Computed values

At the r2SCAN+rVV10 with HSE06 band edges level, P3121 GeO2(10-11) on Ia-3 In2O3(100) shows an Ev(GeO2) - Ev(In2O3) of -1.39 eV and an Ec(GeO2) - Ec(In2O3) of 1.44 eV.
According to r2SCAN+rVV10 with HSE06 band edges, a XeF2(110)/CdZnTe2(100) [zincblende (110)] heterostructure has an Ev(XeF2) - Ev(CdZnTe2) of -2.98 eV and an Ec(XeF2) - Ec(CdZnTe2) of -0.63 eV.
At the r2SCAN+rVV10 with HSE06 band edges level, P63mc CdSe(10-10) on I4/mmm Sr4P2O(101) shows an Ev(CdSe) - Ev(Sr4P2O) of -0.53 eV and an Ec(CdSe) - Ec(Sr4P2O) of -0.97 eV.
According to HSE, I-42d AgGaTe2(103) on I-42d AgAlTe2(103), fit 3 (remark: not checked against measurements) has an Ev(AgGaTe2) - Ev(AgAlTe2) of 0.27 eV and an Ec(AgGaTe2) - Ec(AgAlTe2) of -0.62 eV.
At the r2SCAN+rVV10 with HSE06 band edges level, a monoclinic HfZrO4(001) [ferroelectric hafnia (100)]/K2PtS2(001) heterostructure shows an Ev(HfZrO4) - Ev(K2PtS2) of -4.66 eV and an Ec(HfZrO4) - Ec(K2PtS2) of -1.35 eV.
At the r2SCAN+rVV10 with HSE06 band edges level, a NiFe2O4(100) [spinel (110)]/AlInAs2(112) [zincblende (110)] heterostructure shows an Ev(NiFe2O4) - Ev(AlInAs2) of -1.30 eV and an Ec(NiFe2O4) - Ec(AlInAs2) of -0.19 eV.
At the r2SCAN+rVV10 with dielectric-dependent hybrid r2SCAN band edges level, an InGaAs2(100) [zincblende (110)]/ZnTe(110) heterostructure (remark: not checked against measurements) shows an Ev(InGaAs2) - Ev(ZnTe) of 0.28 eV and an Ec(InGaAs2) - Ec(ZnTe) of -1.43 eV.
At the HSE level, a BeO(10-10)/Si(100) heterostructure (remark: this method missed its lab check) shows an Ev(BeO) - Ev(Si) of -4.56 eV.
According to r2SCAN+rVV10 with HSE06 band edges, a RbLaS2(10-14)/BeSe(110) heterostructure has an Ev(RbLaS2) - Ev(BeSe) of 0.23 eV and an Ec(RbLaS2) - Ec(BeSe) of 0.32 eV.
At the r2SCAN+rVV10 with HSE06 band edges level, Cc Cu2SnS3(010) on P21/c Ca3WO6(010) shows an Ev(Cu2SnS3) - Ev(Ca3WO6) of 3.22 eV and an Ec(Cu2SnS3) - Ec(Ca3WO6) of -0.80 eV.
At the r2SCAN+rVV10 with HSE06 band edges level, an InSb(111)A/RuAl2(001) heterostructure shows an Ev(InSb) - Ev(RuAl2) of -0.34 eV and an Ec(InSb) - Ec(RuAl2) of -0.85 eV.
According to r2SCAN+rVV10 with HSE06 band edges, a SnO2(100)/Bi2Al4O9(010) heterostructure has an Ev(SnO2) - Ev(Bi2Al4O9) of -1.21 eV and an Ec(SnO2) - Ec(Bi2Al4O9) of -2.21 eV.
According to r2SCAN+rVV10, P-4m2 AlGaAs2(112) [zincblende (110)] on I-42d ZnSiAs2(110), fit 3 (remark: not checked against measurements) has an Ev(AlGaAs2) - Ev(ZnSiAs2) of -0.12 eV and an Ec(AlGaAs2) - Ec(ZnSiAs2) of -0.08 eV.
At the r2SCAN+rVV10 with HSE06 band edges level, a ScPtSb(100)/CaMg2Sb2(10-11) heterostructure shows an Ev(ScPtSb) - Ev(CaMg2Sb2) of 0.71 eV and an Ec(ScPtSb) - Ec(CaMg2Sb2) of 0.31 eV.
According to r2SCAN+rVV10 with HSE06 band edges, a TiPtSn(110)/RbHoSe2(10-14) heterostructure (remark: 4f levels left out) has an Ev(TiPtSn) - Ev(RbHoSe2) of 1.34 eV and an Ec(TiPtSn) - Ec(RbHoSe2) of -0.02 eV.
Experimentally, the interface of ZnSe with AlAs has a valence band offset of 0.4 eV (AlAs's edge is the higher). According to r2SCAN+rVV10 with HSE06 band edges, a ZnSe(110)/AlAs(110) heterostructure has an Ev(ZnSe) - Ev(AlAs) of -0.53 eV.